First-principles data

Compound & System & Theory & Remark & Result \\
\hline
a shorted capacitor of tetragonal (P4mm) PbTiO3 (001) between Pt(001) electrodes & 17 cation planes thick, ending in TiO2, fcc Pt strained to fit the film, abrupt single-domain model, with Sn in place of all the outermost cations at its top interface, polarized toward the top interface & LDA on r2SCAN+rVV10 geometries & the same calculation in HSE06 missed its lab check; carriers spilled into the film in r2SCAN+rVV10, so barriers and fields reflect a pinned band edge, not the interface & φ$_{Bn}$ at the interface where P points from the electrode into the film 0.96 eV; Φ$_{n}$ (P pointing toward the interface) 2.08 eV; hole injection barrier at the electrode from which the polarization points away 0.73 eV; hole injection barrier at the electrode to which the polarization points -0.39 eV \\
a shorted capacitor of wurtzite AlN (0001) between Ir(111) electrodes & 8 cation planes thick, fcc Ir strained to fit the film, abrupt single-domain model & r2SCAN+rVV10 & the same calculation in HSE06 missed its lab check & φ$_{Bn}$ at the interface where P points from the electrode into the film 3.24 eV; Φ$_{n}$ (P pointing toward the interface) 3.44 eV; hole injection barrier at the electrode from which the polarization points away 1.69 eV; hole injection barrier at the electrode to which the polarization points 1.50 eV \\
tetragonal P4mm BaTiO$_{3}$(001) ferroelectric capacitor with V(001) electrodes under short-circuit boundary conditions & 16 cation planes thick, ending in TiO2 below and BaO above, bcc V strained to fit the film, abrupt single-domain model, polarized away from the top interface & spin-polarized r2SCAN+rVV10 on geometries relaxed without spin & the same calculation in HSE06 missed its lab check; the electrode is strained by up to 5.9%; carriers spilled into the film in r2SCAN+rVV10, so barriers and fields reflect a pinned band edge, not the interface & φ$_{Bn}$ at the interface where P points from the electrode into the film -0.38 eV; Φ$_{n}$ (P pointing toward the interface) -0.04 eV; hole injection barrier at the electrode from which the polarization points away 2.60 eV; hole injection barrier at the electrode to which the polarization points 2.27 eV \\
Mo/o-Hf$_{0.5}$Zr$_{0.5}$O$_{2}$/Mo stack in short circuit ((001)-oriented Pca2_1 film, (110)-oriented metal) & single-domain ordered alloy film of 8 cation planes, atomically sharp contacts to bcc molybdenum strained to match it, P with respect to cubic fluorite, 1/2 additional fluorine per outermost cation at the upper contact, polarized toward the lower contact & PBEsol on r2SCAN+rVV10 geometries & the same calculation in HSE06 missed its lab check & φ$_{Bn}$ at the interface where P points from the electrode into the film 1.18 eV; Φ$_{n}$ (P pointing toward the interface) 1.29 eV; hole injection barrier at the electrode from which the polarization points away 2.85 eV; hole injection barrier at the electrode to which the polarization points 2.74 eV \\
(0001)-oriented wurtzite-type Al$_{0.67}$Sc$_{0.33}$N between Zr-terminated ZrB$_{2}$(0001) electrodes at zero bias & 8 cation monolayers, alloy ordered with zigzag chains of the minor cation, misfit taken up by straining the AlB$_{2}$-type ZrB$_{2}$, atomically abrupt interfaces, no domain walls & HSE06 band edges on the r2SCAN+rVV10 line-up & this method missed its lab check; carriers spilled into the film in r2SCAN+rVV10, so barriers and fields reflect a pinned band edge, not the interface & φ$_{Bn}$ at the interface where P points from the electrode into the film -0.04 eV; Φ$_{n}$ (P pointing toward the interface) 1.50 eV; hole injection barrier at the electrode from which the polarization points away 4.39 eV; hole injection barrier at the electrode to which the polarization points 2.84 eV \\
a shorted capacitor of monoclinic (P21/c) Hf0.5Zr0.5O2 (001) between Ti-ended TiN(111) electrodes & 8 cation planes thick, ordered alloy, clamped to the polar phase's lattice, twofold axis a along the polar phase's long axis, rock-salt TiN strained to fit the film, abrupt single-domain model & PBEsol on r2SCAN+rVV10 geometries & the same calculation in HSE06 missed its lab check & mean electron SBH of the two contacts 0.38 eV; Φ$_{Bp}$ (mean of top and bottom interfaces) 3.43 eV \\
W/o-Hf$_{0.5}$Zr$_{0.5}$O$_{2}$/W stack in short circuit ((001)-oriented Pca2_1 film, (110)-oriented metal) & 8 cation planes thick, ordered alloy, bcc W strained to fit the film, abrupt single-domain model, polarization counted from cubic fluorite, with 1/2 O removed for each outermost cation at its top interface, polarized away from the top interface & r2SCAN+rVV10 & the same calculation in HSE06 missed its lab check & φ$_{Bn}$ at the interface where P points from the electrode into the film 1.62 eV; Φ$_{n}$ (P pointing toward the interface) 1.92 eV; hole injection barrier at the electrode from which the polarization points away 3.00 eV; hole injection barrier at the electrode to which the polarization points 2.70 eV \\
Cu(111)/w-Al$_{0.75}$Sc$_{0.25}$N(0001)/Cu(111) capacitor in short circuit & 8 cation layers, ordered zigzag chains of the minority cation, mismatch taken up by straining the fcc Cu, abrupt interfaces, no domain walls & PBEsol on r2SCAN+rVV10 geometries & the same calculation in HSE06 missed its lab check & φ$_{Bn}$ at the interface where P points from the electrode into the film 1.80 eV; Φ$_{n}$ (P pointing toward the interface) 1.86 eV; hole injection barrier at the electrode from which the polarization points away 1.76 eV; hole injection barrier at the electrode to which the polarization points 1.71 eV \\
short-circuited Re(0001)/wurtzite Al$_{0.67}$Sc$_{0.33}$N(0001)/Re(0001) capacitor & ordered-alloy slab of 8 cation planes, minority cations forming zigzag chains, hcp Re strained to be commensurate with the slab, abrupt single-domain approximation & PBEsol with a finer k-mesh on r2SCAN+rVV10 geometries & the same calculation in HSE06 missed its lab check & φ$_{Bn}$ at the interface where P points from the electrode into the film 0.97 eV; Φ$_{n}$ (P pointing toward the interface) 1.07 eV; hole injection barrier at the electrode from which the polarization points away 1.87 eV; hole injection barrier at the electrode to which the polarization points 1.77 eV \\
a shorted capacitor of polar (Pca21) ZrO2 (001) between LaO-ended LaNiO3(001) electrodes & 8 cation planes thick, cubic perovskite LaNiO3 strained to fit the film, abrupt single-domain model, polarization counted from cubic fluorite & spin-polarized r2SCAN+rVV10 on geometries relaxed without spin & the same calculation in HSE06 missed its lab check; the electrode is strained by up to 5.7%; an electrode reconstructed & φ$_{Bn}$ at the interface where P points from the electrode into the film 2.76 eV; Φ$_{n}$ (P pointing toward the interface) 2.42 eV; hole injection barrier at the electrode from which the polarization points away 1.61 eV; hole injection barrier at the electrode to which the polarization points 1.95 eV \\
Nb(110)/w-Al$_{0.67}$Sc$_{0.33}$N(0001)/Nb(110) capacitor in short circuit & abrupt-interface single-domain slab with 8 cation planes, minority cations forming ordered zigzag chains, film lattice imposed in plane on bcc Nb & PBEsol with a finer k-mesh on r2SCAN+rVV10 geometries & the same calculation in HSE06 missed its lab check; the electrode is strained by up to 5.1% & φ$_{Bn}$ at the interface where P points from the electrode into the film 0.59 eV; Φ$_{n}$ (P pointing toward the interface) 0.68 eV; hole injection barrier at the electrode from which the polarization points away 2.23 eV; hole injection barrier at the electrode to which the polarization points 2.14 eV \\
a shorted capacitor of tetragonal (P4mm) KNbO3 (001) between SrO-ended SrVO3(001) electrodes & 17 cation planes thick, ending in NbO2, cubic perovskite SrVO3 strained to fit the film, abrupt single-domain model & RPBE on r2SCAN+rVV10 geometries & the same calculation in HSE06 missed its lab check; sensitive to the k-mesh; carriers spilled into the film in r2SCAN+rVV10, so barriers and fields reflect a pinned band edge, not the interface & φ$_{Bn}$ at the interface where P points from the electrode into the film -0.27 eV; Φ$_{n}$ (P pointing toward the interface) -0.39 eV; hole injection barrier at the electrode from which the polarization points away 1.90 eV; hole injection barrier at the electrode to which the polarization points 2.03 eV \\
a shorted capacitor of polar (Pca21) Hf0.5Zr0.5O2 (111) between Ru(0001) electrodes & 6 cation planes thick, ordered alloy, hcp Ru strained to fit the film, abrupt single-domain model, polarization counted from cubic fluorite, with 1/2 N added for each outermost cation at its top interface, polarized toward the top interface & PBEsol on r2SCAN+rVV10 geometries & the same calculation in HSE06 missed its lab check & φ$_{Bn}$ at the interface where P points from the electrode into the film 1.60 eV; Φ$_{n}$ (P pointing toward the interface) 1.88 eV; hole injection barrier at the electrode from which the polarization points away 2.42 eV; hole injection barrier at the electrode to which the polarization points 2.14 eV \\
shorted PbTiO$_{3}$ FeCAP (P4mm phase, (001) orientation) with SrO-terminated SrNbO$_{3}$(001) on both sides & TiO$_{2}$-terminated film of 17 cation planes, cubic perovskite SrNbO$_{3}$ electrodes coherently strained to the film, sharp interfaces, monodomain & r2SCAN+rVV10 & the same calculation in HSE06 missed its lab check; sensitive to the k-mesh; carriers spilled into the film in r2SCAN+rVV10, so barriers and fields reflect a pinned band edge, not the interface & φ$_{Bn}$ at the interface where P points from the electrode into the film -0.02 eV; Φ$_{n}$ (P pointing toward the interface) -0.52 eV; hole injection barrier at the electrode from which the polarization points away 1.92 eV; hole injection barrier at the electrode to which the polarization points 2.43 eV \\
short-circuited Al(111)/Hf$_{0.5}$Zr$_{0.5}$O$_{2}$(111)/Al(111) capacitor with the film in the ferroelectric Pca2_1 phase & film thickness 6 cation planes, chemically ordered alloy, face-centered cubic aluminum strained in-plane to match the film, atomically sharp interfaces, single-domain state, P measured from cubic fluorite & LDA on r2SCAN+rVV10 geometries & the same calculation in HSE06 missed its lab check & φ$_{Bn}$ at the interface where P points from the electrode into the film 0.73 eV; Φ$_{n}$ (P pointing toward the interface) 0.82 eV; hole injection barrier at the electrode from which the polarization points away 3.24 eV; hole injection barrier at the electrode to which the polarization points 3.14 eV \\
shorted thin-film capacitor of wurtzite-structured Al$_{0.67}$Sc$_{0.33}$N(0001) with N-terminated ZrN(111) as top and bottom electrodes & 8 cation planes in the film, cation-ordered with zigzag chains of the minority species, lattice mismatch taken up by straining the rock-salt ZrN, sharp-interface monodomain model & HSE06 band edges on the r2SCAN+rVV10 line-up & this method missed its lab check; an electrode reconstructed & φ$_{Bn}$ at the interface where P points from the electrode into the film 2.38 eV; Φ$_{n}$ (P pointing toward the interface) 1.60 eV; hole injection barrier at the electrode from which the polarization points away 1.66 eV; hole injection barrier at the electrode to which the polarization points 2.44 eV \\
shorted thin-film capacitor of wurtzite-structured Al$_{0.67}$Sc$_{0.33}$N(0001) with Ru-terminated RuAl(001) as top and bottom electrodes & 8 cation monolayers, alloy ordered with zigzag chains of the minor cation, misfit taken up by straining the CsCl-type RuAl, atomically abrupt interfaces, no domain walls & RPBE on r2SCAN+rVV10 geometries & the same calculation in HSE06 missed its lab check; the electrode is strained by up to 5.5% & φ$_{Bn}$ at the interface where P points from the electrode into the film 1.25 eV; Φ$_{n}$ (P pointing toward the interface) 0.66 eV; hole injection barrier at the electrode from which the polarization points away 1.56 eV; hole injection barrier at the electrode to which the polarization points 2.15 eV \\
short-circuited metal-ferroelectric-metal capacitor with (001)-oriented Pca21 Hf$_{0.5}$Zr$_{0.5}$O$_{2}$ and RuAl(110) electrodes & 8-cation-layer film, cation-ordered, RuAl electrodes (CsCl structure) strained to the film's lattice, monodomain, sharp interfaces, polarization referenced to the cubic fluorite phase & PBEsol with a finer k-mesh on r2SCAN+rVV10 geometries & the same calculation in HSE06 missed its lab check & φ$_{Bn}$ at the interface where P points from the electrode into the film 1.46 eV; Φ$_{n}$ (P pointing toward the interface) 1.33 eV; hole injection barrier at the electrode from which the polarization points away 2.59 eV; hole injection barrier at the electrode to which the polarization points 2.71 eV \\
tetragonal P4mm KNbO$_{3}$(001) ferroelectric capacitor with Ag(001) electrodes under short-circuit boundary conditions & film: 16 cation layers, terminations: NbO$_{2}$ (bottom) and KO (top), electrodes: fcc Ag strained to the film, model: abrupt single-domain, polarization: up, spontaneously reversed from down & PBEsol on r2SCAN+rVV10 geometries & the same calculation in HSE06 missed its lab check; sensitive to the k-mesh; carriers spilled into the film in r2SCAN+rVV10, so barriers and fields reflect a pinned band edge, not the interface & φ$_{Bn}$ at the interface where P points from the electrode into the film -0.60 eV; Φ$_{n}$ (P pointing toward the interface) 0.50 eV; hole injection barrier at the electrode from which the polarization points away 2.16 eV; hole injection barrier at the electrode to which the polarization points 1.06 eV \\
Al(111)/w-Al$_{0.67}$Sc$_{0.33}$N(0001)/Al(111) capacitor in short circuit & 6 cation layers, ordered zigzag chains of the minority cation, mismatch taken up by straining the fcc Al, abrupt interfaces, no domain walls & r2SCAN+rVV10 & the same calculation in HSE06 missed its lab check; the film is so thin that its interfaces distort its middle; an electrode reconstructed & φ$_{Bn}$ at the interface where P points from the electrode into the film 0.92 eV; Φ$_{n}$ (P pointing toward the interface) 1.13 eV; hole injection barrier at the electrode from which the polarization points away 2.34 eV; hole injection barrier at the electrode to which the polarization points 2.14 eV \\
a shorted capacitor of polar (Pca21) Hf0.5Zr0.5O2 (001) between Hf-ended HfN(111) electrodes & 8 cation planes thick, ordered alloy, rock-salt HfN strained to fit the film, abrupt single-domain model, polarization counted from cubic fluorite & r2SCAN+rVV10 & the same calculation in HSE06 missed its lab check; the electrode is strained by up to 5.3%; the film became distorted at an interface & φ$_{Bn}$ at the interface where P points from the electrode into the film 0.86 eV; Φ$_{n}$ (P pointing toward the interface) 0.53 eV; hole injection barrier at the electrode from which the polarization points away 3.72 eV; hole injection barrier at the electrode to which the polarization points 4.05 eV \\
shorted PbTiO$_{3}$ FeCAP (P4mm phase, (001) orientation) with SrO-terminated SrRuO$_{3}$(001) on both sides & TiO$_{2}$-terminated film of 21 cation planes, cubic perovskite SrRuO$_{3}$ electrodes coherently strained to the film, sharp interfaces, monodomain & r2SCAN+rVV10 & the same calculation in HSE06 missed its lab check; sensitive to spin; carriers spilled into the film in r2SCAN+rVV10, so barriers and fields reflect a pinned band edge, not the interface & φ$_{Bn}$ at the interface where P points from the electrode into the film 1.59 eV; Φ$_{n}$ (P pointing toward the interface) -0.18 eV; hole injection barrier at the electrode from which the polarization points away 0.35 eV; hole injection barrier at the electrode to which the polarization points 2.12 eV \\
orthorhombic (Pca2_1) Hf$_{0.5}$Zr$_{0.5}$O$_{2}$(001) ferroelectric capacitor with B-terminated ZrB$_{2}$(0001) electrodes at zero bias & 8-cation-layer film, cation-ordered, ZrB$_{2}$ electrodes (AlB$_{2}$ structure) strained to the film's lattice, monodomain, sharp interfaces, polarization referenced to the cubic fluorite phase & PBEsol on r2SCAN+rVV10 geometries & the same calculation in HSE06 missed its lab check & φ$_{Bn}$ at the interface where P points from the electrode into the film 1.72 eV; Φ$_{n}$ (P pointing toward the interface) 2.07 eV; hole injection barrier at the electrode from which the polarization points away 2.37 eV; hole injection barrier at the electrode to which the polarization points 2.02 eV \\
Rh(111)/w-ZnO(0001)/Rh(111) capacitor in short circuit & 8-cation-plane slab, fcc Rh epitaxially strained to the slab, atomically abrupt contacts, no domain walls & LDA on r2SCAN+rVV10 geometries & the same calculation in HSE06 missed its lab check; carriers spilled into the film in r2SCAN+rVV10, so barriers and fields reflect a pinned band edge, not the interface & φ$_{Bn}$ at the interface where P points from the electrode into the film -0.59 eV; Φ$_{n}$ (P pointing toward the interface) 0.07 eV; hole injection barrier at the electrode from which the polarization points away 1.34 eV; hole injection barrier at the electrode to which the polarization points 0.68 eV \\
a shorted capacitor of tetragonal (P4mm) BaTiO3 (001) between Ag(001) electrodes & 16 cation planes thick, ending in TiO2 below and BaO above, fcc Ag strained to fit the film, abrupt single-domain model, polarized toward the top interface & r2SCAN+rVV10 & the same calculation in HSE06 missed its lab check; carriers spilled into the film in r2SCAN+rVV10, so barriers and fields reflect a pinned band edge, not the interface & φ$_{Bn}$ at the interface where P points from the electrode into the film -0.09 eV; Φ$_{n}$ (P pointing toward the interface) -0.09 eV; hole injection barrier at the electrode from which the polarization points away 2.31 eV; hole injection barrier at the electrode to which the polarization points 2.32 eV \\
shorted thin-film capacitor of wurtzite-structured GaN(0001) with Ta-terminated TaC(111) as top and bottom electrodes & film with 8 cation planes, rocksalt TaC coherently strained to it, no domain walls & PBEsol with a finer k-mesh on r2SCAN+rVV10 geometries & the same calculation in HSE06 missed its lab check; an interface reacted; a band edge is near the Fermi level in r2SCAN+rVV10, so carriers may spill into the film; in GaN, electron barriers came out too high and hole barriers too low & φ$_{Bn}$ at the interface where P points from the electrode into the film 0.35 eV; Φ$_{n}$ (P pointing toward the interface) -0.06 eV; hole injection barrier at the electrode from which the polarization points away 1.57 eV; hole injection barrier at the electrode to which the polarization points 1.99 eV \\
short-circuited MIM structure (insulator: wurtzite AlN(0001), electrodes: TiN(110)) & 8-cation-layer monodomain film, abrupt interfaces, NaCl-type TiN strained to match & PBEsol on r2SCAN+rVV10 geometries & the same calculation in HSE06 missed its lab check; the electrode is strained by up to 6.0% & φ$_{Bn}$ at the interface where P points from the electrode into the film 3.05 eV; Φ$_{n}$ (P pointing toward the interface) 1.67 eV; hole injection barrier at the electrode from which the polarization points away 1.13 eV; hole injection barrier at the electrode to which the polarization points 2.51 eV \\
short-circuited capacitor of tetragonal P4mm BaTiO$_{3}$(001) with TiN(001) electrodes & 16 cation planes thick, ending in TiO2 below and BaO above, rock-salt TiN strained to fit the film, abrupt single-domain model, polarized away from the top interface & TASK on r2SCAN+rVV10 geometries & the same calculation in HSE06 missed its lab check; the electrode is strained by up to 6.1%; carriers spilled into the film in r2SCAN+rVV10, so barriers and fields reflect a pinned band edge, not the interface; rough, as the potential in the film isn't linear & φ$_{Bn}$ at the interface where P points from the electrode into the film -0.48 eV; Φ$_{n}$ (P pointing toward the interface) -0.05 eV; hole injection barrier at the electrode from which the polarization points away 3.10 eV; hole injection barrier at the electrode to which the polarization points 2.67 eV \\
shorted BaTiO$_{3}$ FeCAP (P4mm phase, (001) orientation) with SrO-terminated SrRuO$_{3}$(001) on both sides & TiO$_{2}$-terminated film of 21 cation planes, cubic perovskite SrRuO$_{3}$ electrodes coherently strained to the film, sharp interfaces, monodomain & RPBE on r2SCAN+rVV10 geometries & the same calculation in HSE06 missed its lab check; a band edge may be pinned at the Fermi level & φ$_{Bn}$ at the interface where P points from the electrode into the film 0.96 eV; Φ$_{n}$ (P pointing toward the interface) 0.17 eV; hole injection barrier at the electrode from which the polarization points away 0.93 eV; hole injection barrier at the electrode to which the polarization points 1.72 eV \\
orthorhombic (Pca2_1) HfO$_{2}$(001) ferroelectric capacitor with B-terminated ZrB$_{2}$(0001) electrodes at zero bias & film: 8 cation layers, single domain, electrodes: AlB$_{2}$-type ZrB$_{2}$ strained to film, interfaces: abrupt, polarization reference: cubic fluorite & PBEsol on r2SCAN+rVV10 geometries & the same calculation in HSE06 missed its lab check & φ$_{Bn}$ at the interface where P points from the electrode into the film 2.15 eV; Φ$_{n}$ (P pointing toward the interface) 2.83 eV; hole injection barrier at the electrode from which the polarization points away 2.35 eV; hole injection barrier at the electrode to which the polarization points 1.66 eV \\
Al(001)/w-AlN(0001)/Al(001) capacitor in short circuit & 8-cation-plane slab, fcc Al epitaxially strained to the slab, atomically abrupt contacts, no domain walls & HSE06 band edges on the r2SCAN+rVV10 line-up & this method missed its lab check; an electrode reconstructed & φ$_{Bn}$ at the interface where P points from the electrode into the film 2.36 eV; Φ$_{n}$ (P pointing toward the interface) 2.40 eV; hole injection barrier at the electrode from which the polarization points away 3.31 eV; hole injection barrier at the electrode to which the polarization points 3.27 eV \\
Ni/o-Hf$_{0.5}$Zr$_{0.5}$O$_{2}$/Ni stack in short circuit ((001)-oriented Pca2_1 film, (110)-oriented metal) & film thickness 8 cation planes, chemically ordered alloy, face-centered cubic nickel strained in-plane to match the film, atomically sharp interfaces, single-domain state, P measured from cubic fluorite & PBEsol with a finer k-mesh on r2SCAN+rVV10 geometries & the same calculation in HSE06 missed its lab check & φ$_{Bn}$ at the interface where P points from the electrode into the film 1.67 eV; Φ$_{n}$ (P pointing toward the interface) 2.19 eV; hole injection barrier at the electrode from which the polarization points away 2.38 eV; hole injection barrier at the electrode to which the polarization points 1.87 eV \\